Simulation summary

Within harmonic transition-state theory on optB88-vdW//rev-vdW-DF2, the reaction Mo(cyclo[CCHCHCHCHCH])* → Mo* + cyclo[CCHCHCHCHCH]* on Mo(110) (remark: the same calculation in rev-vdW-DF2 missed its lab check on barriers; an adsorbate's ring lies on the surface, and has nearly left its metal) is found to have a log10 of the rate constant of the forward reaction in s⁻¹ at 200 °C of 7.5, a log10 of the rate constant of the forward reaction in s⁻¹ at 300 °C of 8.4 and a log10 of the rate constant of the forward reaction in s⁻¹ at 400 °C of 9.1. Within HSE06 on r²SCAN geometries, a single Ag atom inserted into an amorphous SiCN:H network with 39 at.% H (q = +1, cell-to-cell mean) (remark: not checked against measurements; the glass is a bond-switching model) is found to have an energy barrier to migrate 10 Å from the most stable site of 1.11 eV.